{"compound": "O₃ on an a-Si₃N₄ slab with 4.3 NH₂ and 4.3 NH per nm²", "system": "coverage 0.86 per nm², reacted: split into O2 (unbound) and O (on Si), 1 O-O bond opened", "method": "RPBE-D3//r2SCAN+rVV10", "remark": "not checked against measurements; one small patch, and a learned potential made the glass; the surface is metastable, as it has a lower form; other products may be lower", "reactive adsorption energy from the gas (negative if exothermic) [eV]": -1.77}
{"compound": "single gas-phase pair of neutral Pd and Ir atoms", "system": "lowest electronic state found, the interaction energy over the bare nuclei's repulsion", "method": "scalar-relativistic r2SCAN", "remark": "not checked against measurements", "screening function (0.9 Å apart)": 0.00738, "screening function (1 Å apart)": 0.00495}